Simulation summary

crystal  case  functional  result
the reaction CH3C(O)2CHC(CH3)O* → CH3C(O)2CHC(CH2)O* + H* on Ru(10-11)  -  rev-vdW-DF2  d_TS(C-H), breaking bond 1.45 angstrom; abs(ν_imag) at the TS, rigid slab 798 cm⁻¹; net atomic Bader charges summed over the adsorbate in the transition state -1.50 e; E_ZPE(TS) − E_ZPE(IS) -0.14 eV
surface reaction cyclo[C(CHC)CCCHCHCH](ads) → cyclo[C(CC)CCCHCHCH](ads) + H(ads) on Mo(321)  -  rev-vdW-DF2  d_TS(C-H), breaking bond 1.68 angstrom; abs(ν_imag) at the TS, rigid slab 897 cm⁻¹; net atomic Bader charges summed over the adsorbate in the transition state -2.66 e; E_ZPE(TS) − E_ZPE(IS) -0.15 eV
reaction Ir(EtCp)(cod)* + O* → Ir(cyclo[C(CHCH3)CHCHCHCH])(cod)* + OH* on Ir(111)  cod: 1,5-cyclooctadiene  rev-vdW-DF2  d_TS(C-H), breaking bond 1.51 angstrom; r(H···O) of the newly forming bond in the transition structure 1.12 angstrom; abs(ν_imag) at the TS, rigid slab 744 cm⁻¹; net atomic Bader charges summed over the adsorbate in the transition state -0.20 e; E_ZPE(TS) − E_ZPE(IS) -0.18 eV
bond scission of adsorbed CH2N that gives HCN* and H* on rhodium (111)  -  rev-vdW-DF2  d_TS(C-H), breaking bond 1.43 angstrom; abs(ν_imag) at the TS, rigid slab 678 cm⁻¹; net atomic Bader charges summed over the adsorbate in the transition state -0.47 e; E_ZPE(TS) − E_ZPE(IS) -0.16 eV